crystal; symmetry; case; functional; shear modulus [GPa]; Young's modulus [GPa]; experimental value
Li₃Ta₃Pd₂Pt₄; Cm, no. 8; -; r²SCAN; 48; 122; -
GdSc₂Be₃Si₃; P6̄m2, no. 187; -; r²SCAN; 88.5; 205; -
EuTaWB₆; Imm2, no. 44; -; r²SCAN; 160; 388; -
LuIn₄; C2/m, no. 12; non-spin-polarized; r²SCAN; 24; 63; -
Lu₃Zn₂P₃S₂; R3̄m, no. 166; -; r²SCAN+rVV10; 50; 126; -
CoPS; Pmn21; -; r²SCAN; 126.8; 300; -
LiAlSe2; Pna21; -; PBE; 18; 46; -
TiBe₂H₂; P6/mmm, no. 191; -; PBE; 106; 252; -
AcCuP; P6₃/mmc, no. 194; -; r²SCAN; 61; 150; -
Ru₈H₃; P3̄m1, no. 164; non-spin-polarized; PBE; 164; 415; -
Cs3NaPb8O18; P2/m; -; r²SCAN+rVV10; 14; 38; -
BaSr₂WO₆; R3, no. 146; -; r²SCAN; 39.3; 105; -
double perovskite Ba₂NiWO₆; -; -; r²SCAN+U; 77; 196; -
SrThF6; P42/m; no spin; r²SCAN+rVV10; 11; 32; -
LaCuZn₄Si₂; P4/mmm, no. 123; -; r²SCAN; 53; 134; -
La₃Zn₈; Immm, no. 71; -; PBE; 16; 44; -
Bi₈B₂₇O₃₆F₉; P1, no. 1; -; r²SCAN+rVV10; 28; 68; -
BaCoN; P6₃/mmc, no. 194; -; r²SCAN+rVV10; 25; 67; -
HfFeH₃; Cmcm, no. 63; -; r²SCAN; 94; 236; -
perovskite YGaO₃; Pnma, no. 62; non-spin-polarized; r²SCAN; 94; 245; -
LiFeP; P4/nmm; no spin; r²SCAN; 56; 137; -
RbBe4Sb3; R-3m; -; r²SCAN; 25; 63; -
HfCoGe; Pnma, no. 62; non-spin-polarized; r²SCAN; 95; 243; -
NiAuSn₂; P3̄m1, no. 164; -; r²SCAN; 40.3; 108; -
NiSiP₄; P2₁2₁2, no. 18; non-spin-polarized; r²SCAN; 86.5; 213; -
CsMgBr₃; Pm3̄m, no. 221; -; r²SCAN+rVV10; 19.3; 48; -
ZrNiAs; Pnma, no. 62; -; r²SCAN; 76; 200; -
GdAg₂; I4/mmm, no. 139; -; r²SCAN+rVV10; 30; 82; -
Ti₂Be₄B₂C₃; R3̄m, no. 166; -; r²SCAN+rVV10; 234.7; 527; -
cotunnite-type ZrO₂; Pnma, no. 62; -; PBE; 84; 221; "ZrO2 (monoclinic, P21/c): shear modulus 96.5 GPa; ZrO2 (phase not stated): Young's modulus 210 GPa (approximate)"
C15 TaCo2; Fd-3m; -; r²SCAN; 101.1; 264; -
PaNiSi; P6₃/mmc, no. 194; -; r²SCAN; 61; 162; -